orthorhombic ordered Mg₀.₂₅Cd₀.₂₅Zn₀.₅ (space group Cmmm)
functional: DFT (LDA)
near-Fermi-level density of states (DOS, window half-width ≈ 0.2 eV): 0.338 states/eV per atom

Ni2Cu2Al (space group I4/mmm), -1% biaxial strain in the (001) plane
functional: DFT-PBEsol
near-Fermi-level density of states (DOS, window half-width ≈ 0.2 eV): 0.427 states/eV per atom
energy difference ΔE with respect to the unstrained lattice: 0.634 meV atom⁻¹
mean in-plane stress (negative in compression): -0.773 GPa

CaAuCu (space group Imm2)
functional: OFR2
near-Fermi-level density of states (DOS, window half-width ≈ 0.2 eV): 0.360 states/eV per atom

tetragonal ZrAu₂ (space group I4/mmm), lattice parameters set to NbAu₂ values
functional: DFT-PBEsol
near-Fermi-level density of states (DOS, window half-width ≈ 0.2 eV): 0.723 states/eV per atom
Fermi-surface average of vF: 6.219 10⁵ m/s

L12 VPd₃, +2.4% biaxial strain parallel to (111), zero out-of-plane strain
functional: DFT-HSE06
remark: not the ground state
near-Fermi-level density of states (DOS, window half-width ≈ 0.2 eV): 0.380 states/eV per atom
spin polarization P close to the Fermi level: 11.91 %
largest local magnetic moment (spin contribution): 1.971 μ_B
energy difference ΔE with respect to the unstrained lattice: 2.148 meV atom⁻¹
mean in-plane stress (negative in compression): 8.978 GPa

trigonal W₂MoGeC₄ (space group P3m1), +0.5% isotropic strain within the (11-20) plane
functional: AM05
near-Fermi-level density of states (DOS, window half-width ≈ 0.2 eV): 0.517 states/eV per atom

trigonal Co₇Al₂ (space group P-3m1)
functional: DFT-r2SCAN
near-Fermi-level density of states (DOS, window half-width ≈ 0.2 eV): 0.806 states/eV per atom
spin polarization P close to the Fermi level: -61.70 %
Voigt–Reuss–Hill shear modulus: 98.30 GPa
Young's modulus E in the Hill approximation: 249.2 GPa
elastic tensor component C11: 344.4 GPa
elastic tensor component C12: 121.8 GPa

rhombohedral Sc₂GeTe (space group R-3m)
functional: SCAN
near-Fermi-level density of states (DOS, window half-width ≈ 0.2 eV): 0.146 states/eV per atom